Simulation summary

compound	case	method	remark	bond angle θ(B-O-Ga) [°]
GaAs	defect pair of substitutional oxygen on the arsenic site and substitutional boron on the gallium site, charge +1, Cs symmetry, atom: the defect's O, with 1 B and 1 Ga as neighbours	r2SCAN	the structure may be metastable in r2SCAN	133